Computed values

CdIn15O24 in R-3 by r2SCAN meta-GGA (remark: the magnetic order is undecided) → magnetic moment per atom 0.03 μ_B/atom
NdTmO2Te in I4mm by r2SCAN meta-GGA (remark: 4f moments left out) → magnetic moment per atom 0.00 μ_B/atom
BeGa2Se4 in Pmn21 by r²SCAN+rVV10 → magnetic moment per atom 0.00 μ_B/atom
Sc5GaN5 in P4/mmm by r2SCAN meta-GGA → magnetic moment per atom 0.00 μ_B/atom
Sc6B8NF in P3m1 by r2SCAN meta-GGA → magnetic moment per atom 0.00 μ_B/atom
LiLa7Ni8O16(O2)8 in P1 by r²SCAN+U (remark: the magnetic order is undecided) → magnetic moment per atom 0.00 μ_B/atom
TaW2Mo in Fm-3m by r2SCAN meta-GGA → magnetic moment per atom 0.00 μ_B/atom
Bi2In13Se21 in R-3 by r²SCAN+rVV10 → magnetic moment per atom 0.00 μ_B/atom
Sc2W2C3N in R-3m by r2SCAN meta-GGA → magnetic moment per atom 0.00 μ_B/atom
K16O7(O2) in I4/mmm by r2SCAN meta-GGA → magnetic moment per atom 0.00 μ_B/atom
BiRhTi4Sn14O40 in P-1 by r²SCANh → magnetic moment per atom 0.00 μ_B/atom
ZnSCl2 in C2 by PBE0 → magnetic moment per atom 0.00 μ_B/atom
V2TeO7 in P213 by r2SCAN meta-GGA → magnetic moment per atom 0.00 μ_B/atom
HoOs2B2 in Fddd by r2SCAN meta-GGA (remark: 4f moments left out) → magnetic moment per atom 0.00 μ_B/atom
NaY3Sc4Si3Te in P4/nmm by r2SCAN meta-GGA (remark: the magnetic order is undecided) → magnetic moment per atom 0.27 μ_B/atom
TaNCl2 in P63/m by r²SCAN+rVV10 → magnetic moment per atom 0.00 μ_B/atom
PtTh2N2 in P-3m1 by r²SCAN+rVV10 → magnetic moment per atom 0.00 μ_B/atom
Li5MnN2 in Pmmm by r2SCAN meta-GGA → magnetic moment per atom 0.00 μ_B/atom
Y2CBr2 in P-3m1 by r²SCAN+D4 → magnetic moment per atom 0.00 μ_B/atom
Ba2Rh2Al in Immm by r2SCAN meta-GGA → magnetic moment per atom 0.00 μ_B/atom
KMnS2 in Pnma by r2SCAN meta-GGA → magnetic moment per atom 0.00 μ_B/atom
ZrIrAl5 in P4/mmm by r2SCAN meta-GGA → magnetic moment per atom 0.00 μ_B/atom
Ba24Ir(BO3)8P7 in P3m1 by r2SCAN meta-GGA → magnetic moment per atom 0.00 μ_B/atom
gold monoiodide in Cmcm by HSE06+D3 → magnetic moment per atom 0.00 μ_B/atom
LaPt3 in Pm-3m by r2SCAN meta-GGA → magnetic moment per atom 0.00 μ_B/atom
Na2CdO2 in I4/mmm by r2SCAN meta-GGA → magnetic moment per atom 0.00 μ_B/atom
KNiVS4 in P42/mnm by r²SCAN+rVV10 → magnetic moment per atom 0.00 μ_B/atom
Sr-åkermanite (Sr2MgSi2O7) in P-421m by r2SCAN meta-GGA → magnetic moment per atom 0.00 μ_B/atom
Sr4SiTeS in I212121 by r²SCAN+rVV10 → magnetic moment per atom 0.00 μ_B/atom
TlAgCd2S4 in P2221 by r²SCAN+rVV10 → magnetic moment per atom 0.00 μ_B/atom
LaBi2O4Cl in P4/mmm by r2SCAN meta-GGA → magnetic moment per atom 0.00 μ_B/atom
Sr2ScNbO6 in P21/c by HSE06 hybrid DFT → magnetic moment per atom 0.00 μ_B/atom